First-principles data

* GaSb in F4̄3m, B substituting for Ga at the (110) antiphase boundary, defect charge of 0: HSE06 on r2SCAN geometries (VASP) (remark: not checked against measurements) segregation energy at the site closest to the fault plane (negative = bound) -0.225 eV
* the reaction MoCp2Cl2* + Al(CH3)2* → MoCp2Cl* + Al(CH3)2Cl* on Mo(110): harmonic transition-state theory on r2SCAN+rVV10//rev-vdW-DF2 (remark: the same calculation in rev-vdW-DF2 missed its lab check on barriers; only an estimate, as no saddle converged) log10 of the forward rate coefficient in s⁻¹ per surface site at 200 °C, for unit coverages of the reactants -0.3, log10 of the forward rate coefficient in s⁻¹ per surface site at 300 °C, for unit coverages of the reactants 1.9, log10 of the forward rate coefficient in s⁻¹ per surface site at 400 °C, for unit coverages of the reactants 3.4, log10 kb (s⁻¹ per site, unit coverages) at 300 °C -23.7
* amorphous In-Ga-Zn oxide (In:Ga:Zn = 4:1:1), O atom (bonded to 4 In; 3.11 Å from the defect) at interstitial H (charge +1; as a hydroxyl; nearest metals In at 2.4 Å, In at 2.6 Å, In at 2.7 Å, Zn at 2.7 Å and In at 3.1 Å): HSE06 on r2SCAN geometries (remark: such values missed their lab check; a learned potential made the glass; the sign means little, as η is near 1) ¹⁷O quadrupolar coupling constant C_Q 2.82 MHz
* atomic Cl adsorbed on Al-terminated θ-CuAl2(001) precovered with 21.9 Cu per nm², 1.46 nm² cell: r2SCAN+rVV10//rev-vdW-DF2 (remark: the same calculation in rev-vdW-DF2 missed its lab check on clean surfaces; the surface itself rearranges; the layer rearranges into a lower form than its reference; the layer has a lower arrangement that the search missed; the layer is metastable) binding energy to the surface (negative if bound) -4.18 eV, adsorption energy relative to that on the clean surface (positive = destabilized) -0.27 eV
* isolated Co⁰–Rh⁰ atom pair, lowest-lying state found, central collision (b = 0), energy in the centre-of-mass frame: scalar-relativistic PBE0 (remark: not checked against measurements) distance of closest approach at 1 eV 1.699 angstrom, distance of closest approach at 3 eV 1.620 angstrom, distance of closest approach at 10 eV 1.448 angstrom, distance of closest approach at 30 eV 1.253 angstrom, distance of closest approach at 100 eV 1.018 angstrom, distance of closest approach at 300 eV 0.806 angstrom
* diamond cubic Si in Fd3̄m, Ni_Si defect, charge -2, spin 1, about C3v symmetry, nucleus: Ni with 4 Si at 2.25 to 2.26 Å, part of the defect and with the most spin: PBEsol on HSE06 geometries (remark: transition-metal guests' couplings missed their lab check; the orbital term is left out, and may be large) dipolar hyperfine parameter T for ⁶¹Ni (A∥ = A_iso + 2T) 7.18 MHz
* gaseous CuCl(OH), name: chloro(hydroxo)copper: ωB97M-V without VV10//ωB97X-D3(BJ) dipole moment μ 2.37 D
* gaseous NbF4(NHMe), name: tetrafluoro(methylamido)niobium: ωB97M-V//ωB97X-D3(BJ) E(anion//anion) − E(anion//neutral) -0.57 eV
* H-covered 4H-SiC(000-1), neutral As atom on Si's site, 0.98 nm² cell: RPBE//r2SCAN+rVV10 (remark: r2SCAN+rVV10 missed its lab check; a state is metallic, and so sensitive to the k-mesh) segregation energy from the sixth atomic layer to the fourth atomic layer (negative if favourable) 0.06 eV
* gaseous SiI(NMe2)2, name: bis(dimethylamido)iodosilicon: ωB97X-D3(BJ) distance between the silicon and iodine atoms 2.486 angstrom, shortest centre–ligand Si–N bond distance 1.714 angstrom, max. central atom-ligand distance d(Si-N) 1.719 angstrom, minimum I-Si-N angle 108 degrees, largest I–Si–N bond angle 111 degrees, N–Si–N valence angle 108 degrees
* (101)-oriented α-cristobalite SiO₂ with a single-silanol surface concentration of 4.9 × 10¹⁴ cm⁻², N atom (in C3H10NOSi; bonded to 2 C and Si; accepting an H bond from O) of the adsorbed product of the step O-SiMe2(NMe2)* + H2O → O-SiMe(NMe2)(OH)* + CH4 (earlier: SiMe2(NMe2)2 binds at O-H and loses NMe2 as HNMe2), adsorbate coverage of 0.61 per nm²: PBEsol ΔSCF on r2SCAN+rVV10 geometries (remark: its lab check passed, but had no case like this; the product may have lower forms) BE(N 1s) relative to E_vac of the surface prior to adsorption (single-line experimental calibration) 404.41 eV
* nitrogen incorporated in place of oxygen in an amorphous In-Zn-O network (In-to-Zn ratio of 1 to 1), O site, original bond lengths 1.95 Å (Zn), 2.05 Å (In), 2.11 Å (In), Fermi energy at the CBM, relative to ½N₂ and ½O₂: DD-PBE0 (remark: a learned potential made the glass; not checked against measurements, and a related check on crystals missed; a single hole may be bound too weakly; one site in one model) formation energy at charge 0 4.59 eV